Computed values

Q: What does r2SCAN+U give for Li6NiV2O6F3 in P-31m?
A: The magnetic moment is 0.06 μ_B/atom.

Q: What does HSE give for MgCd2ZnSb4 in P21?
A: The magnetic moment is 0.00 μ_B/atom.

Task: estimate the r²SCAN result for Sc2GeSe2 in P4/nmm.
Answer: magnetic moment 0.00 μ_B/atom

Q: What does r²SCAN give for the chromium rhodium oxide CrRh3O6 in Pc?
A: The magnetic moment is 0.00 μ_B/atom.

Task: estimate the r²SCAN result for the titanium tantalum carbide TiTa3C2 in Pm.
Answer: magnetic moment 0.00 μ_B/atom

Task: estimate the r2SCAN+U result for MnPdO4 in P2/c.
Answer: magnetic moment 0.00 μ_B/atom

Task: estimate the r2SCAN+U result for the sodium yttrium copper oxide NaYCu2O4 in I4/mmm.
Answer: magnetic moment 0.00 μ_B/atom

Q: What does r²SCAN give for the hafnium zirconium carbide Hf3Zr2C2 in P3m1?
A: The magnetic moment is 0.00 μ_B/atom.

Q: What does r²SCAN give for ruthenium tetraphosphide in C2/c?
A: The magnetic moment is 0.00 μ_B/atom.

Task: estimate the r2SCAN+rVV10 result for the magnesium selenide Mg6Se7 in P-3m1.
Answer: magnetic moment 0.00 μ_B/atom

Q: What does r²SCAN give for the Re-Os-Ir compound Re2OsIr in P-6m2?
A: The magnetic moment is 0.00 μ_B/atom.

Q: What does r²SCAN give for the calcium mercury titanium oxide CaHgTi2O6 in Pmc21?
A: The magnetic moment is 0.00 μ_B/atom.

Q: What does r2SCAN+rVV10 give for Ag2HgSnSe2S2 in C2?
A: The magnetic moment is 0.00 μ_B/atom.

Task: estimate the r²SCAN result for Cr1 Ge1 O4 in Cmmm.
Answer: magnetic moment 0.33 μ_B/atom

Q: What does r2SCAN+rVV10 give for the cadmium telluride CdTe2 in Pbca?
A: The magnetic moment is 0.00 μ_B/atom.

Q: What does r2SCAN+rVV10 give for the sodium lithium yttrium phosphide NaLi2YP2 in P-3m1?
A: The magnetic moment is 0.00 μ_B/atom.